Computed values

PBEsol gives Ti$_4$NiGaC$_2$ in P$\bar{6}$m2 (remark: without LO-TO splitting) a highest optical phonon frequency at Γ of 636 cm⁻¹.

HSE06 predicts that zinc selenide (+3% uniaxial strain along [110]) has a calculated direct gap E$_g$,dir of 2.300 eV. As measured, ZnSe (F-43m) has a band gap of 2.7 eV (p-type).

HSE06 gives BaMgZn$_2$ in Amm2 an incompressibility of 25 GPa.

PBEsol predicts that KRbLiVTe$_4$ in I$\bar{4}$ has a harmonic average of the effective mass of holes over crystal directions of 1.745 mₑ.

PBEsol predicts that MgPbSn$_2$Te$_4$ in P2/m has a ΔE$_f$ of -0.4 eV per atom.

HSE06 gives MgCdSc$_8$Zr$_2$ in I4/mmm (+0.8% biaxial strain in the (110) plane) a density of states N(E) averaged over approximately E$_F$ ± 0.4 eV of 1.043 states/eV per atom, an elastic strain energy of 1.329 meV per atom and a direction-averaged in-plane stress σ$_{ip}$ (positive for tension) of 1.071 GPa.

r2SCAN predicts that Ag$_2$AsGaO$_4$ in P$\bar{3}$m1 has a density of 6.762 g/cm^3, a mean NN distance of 2.073 Å, a lattice parameter along the a axis of 3.075 Å, a c-axis length of 12.73 Å and a mean As-site bond distance (CN = 6) of 2.140 Å.

rVV10 predicts that AuAsSe in Cm (remark: without LO-TO splitting) has a highest optical phonon frequency at Γ of 195 cm⁻¹.